Simulation summary

* wurtzite AlN in P63mc, Zr on Al's site next to interstitial N, in its lowest form at each charge: HSE (remark: not checked against measurements) lowest diagonal component of the elastic dipole tensor in its principal axes, for charge state -2 and a Fermi level at the valence band edge (positive if it swells the crystal) 4.1 eV, middle eigenvalue of the elastic dipole tensor, charge state -2, E_F at the valence band maximum (positive for lattice expansion) 30.9 eV, largest principal value of the elastic dipole tensor in charge state -2 with the Fermi level at the VBM (positive for lattice expansion) 39.0 eV